DFT results

## MgZnSe2 (P-4m2), P replacing Mg, alloy with ordered site occupancies
DD-RSH-CAM results
ε(1+/0) − Ev: 2.21 eV
donor ionization energy (1+/0): 1.55 eV
acceptor ionization energy (0/1-): 2.82 eV
Ec − ε(0/1-): 0.93 eV